Calculated properties

TASK gives a near-interface V_As in a pseudomorphic In$_{0.5}$Al$_{0.5}$As/In$_{0.5}$Ga$_{0.5}$As(001) heterostructure (d$_{int}$ = 6.6 Å in In$_{0.5}$Ga$_{0.5}$As (interface #1), 1NN shell: 2 Ga, 2 In) (remark: one site in one model; the defect moves or rebonds away from this site; not converged with the cell's size; the same calculation in HSE06 missed its lab check) an effective Hubbard correlation energy U of the defect at charge -2 of -0.16 eV. HSE gives a Si vacancy near the interface of SiO2 on Si0.75Ge0.25(110) strained to Si (6.7 Å into the Si0.75Ge0.25 from interface 1, at a site bonded to 2 Ge + 2 Si) (remark: one site in one model; this method missed its lab check) an effective Hubbard correlation energy U of the defect at charge 0 of 0.84 eV, an effective Hubbard correlation energy U of the defect at charge -1 of 0.27 eV and an effective Hubbard correlation energy U of the defect at charge -2 of 0.47 eV. HSE predicts that interstitial O near the interface of SiO2 on 4H-SiC(1-100) (0.1 Å into the amorphous SiO2 from interface 2, bonded to 3 Si at charge +2, bonded to 2 Si at charge -2) (remark: one site in one model; includes a wider rearrangement of the stack; the defect moves or rebonds away from this site; its depth differs with its charge; this method missed its lab check) has an effective Hubbard correlation energy U of the defect at charge +1 of 0.36 eV. TASK gives an In vacancy near the interface of Al2O3 on In-terminated InP(001) (9.4 Å into the InP from interface 2, the lower cation-terminated (001) face of InP against Al2O3, at a site bonded to 4 P) (remark: one site in one model; the defect moves or rebonds away from this site; the same calculation in HSE06 missed its lab check) an effective Hubbard correlation energy U of the defect at charge 0 of 0.16 eV, an effective Hubbard correlation energy U of the defect at charge -1 of -0.70 eV and an effective Hubbard correlation energy U of the defect at charge -2 of 0.34 eV.